First-principles data

| formula | theory | remark | result |
|---|---|---|---|
| cubic boron nitride (110)/cubic indium oxide (110) interface | r2SCAN+rVV10 | - | separation work 2.09 J m⁻²; smallest cross-interface atomic separation 1.48 angstrom; dipole potential step across the interface 2.19 eV |
| cubic TmTl(100)/rhombohedral SnSb2Te4(0001) interface, coincidence cell 2 | r2SCAN+rVV10 | this method failed a lab check: work of separation | separation work 2.69 J m⁻² |
| Fm-3m Rb2TeCl6(100) on I41/a HfGeO4(001) | r2SCAN+rVV10 | - | separation work 0.278 J m⁻²; smallest cross-interface atomic separation 2.92 angstrom; dipole potential step across the interface -1.48 eV |
| I4/m Ba2CaWO6(101) on P63/mmc MoSe2(0001) | r2SCAN+rVV10 | - | separation work 0.419 J m⁻²; smallest cross-interface atomic separation 3.03 angstrom; dipole potential step across the interface -1.06 eV |
| cubic sodium(110)/cubic TiW(110) [bcc (110)] interface | r2SCAN+rVV10 | - | separation work 1.34 J m⁻²; smallest cross-interface atomic separation 3.04 angstrom; work function of Na minus that of TiW -1.70 eV |
| tetragonal Cu2ZnGeTe4(001)/cubic lithium fluoride (100) interface | r2SCAN+rVV10 | - | separation work 0.219 J m⁻²; smallest cross-interface atomic separation 2.39 angstrom; dipole potential step across the interface 0.926 eV |
| I-42d CdSiAs2(101) on P63/mmc AgAlO2(10-10) | r2SCAN+rVV10 | - | separation work 0.601 J m⁻²; smallest cross-interface atomic separation 2.31 angstrom; dipole potential step across the interface -0.370 eV |
| Pn-3m SiC2N4(110) on F-43m GaN(110) | r2SCAN+rVV10 | - | separation work 0.577 J m⁻²; smallest cross-interface atomic separation 1.37 angstrom; dipole potential step across the interface -0.902 eV |
| cubic calcium(100)/tetragonal Sr3Ti2O7(001) interface | r2SCAN+rVV10 | this method failed a lab check: work of separation | separation work 1.48 J m⁻² |
| cubic vanadium nitride (100)/cubic ZrCoBi(100) interface | r2SCAN+rVV10 | this method failed a lab check: work of separation | separation work 2.00 J m⁻² |
| tin(100)/rock salt-type calcium oxide (001) | r2SCAN+rVV10 | this method failed a lab check: a work of adhesion's change between two substrates | ideal work of separation (W_sep) 0.640 J m⁻²; effective work of adhesion min(W_sep, 2γ_metal) 0.642 J m⁻²; Young contact angle θY 85.4 ° |
| cubic cobalt aluminide (100)/tetragonal SrGa4(112) interface | r2SCAN+rVV10 | - | separation work 4.28 J m⁻²; smallest cross-interface atomic separation 2.38 angstrom; work function of CoAl minus that of SrGa4 0.582 eV |
| cubic LiAlGe(110)/cubic germanium(110) interface | r2SCAN+rVV10 | - | separation work 2.17 J m⁻²; smallest cross-interface atomic separation 2.50 angstrom; dipole potential step across the interface -0.851 eV |
| hexagonal zirconium(0001)/trigonal hafnium ditelluride (0001) interface | r2SCAN+rVV10 | - | separation work 1.55 J m⁻²; smallest cross-interface atomic separation 2.86 angstrom; work function of Zr minus that of HfTe2 -0.504 eV |
| Fm-3m Pt(100) on Cmcm ZrSi2(021), fit 2 | r2SCAN+rVV10 | - | separation work 4.86 J m⁻²; smallest cross-interface atomic separation 2.22 angstrom; work function of Pt minus that of ZrSi2 0.959 eV |
| Fm-3m PbS(100) on I-42d CdSnP2(100) | r2SCAN+rVV10 | - | separation work 0.324 J m⁻²; smallest cross-interface atomic separation 2.93 angstrom; dipole potential step across the interface 0.130 eV |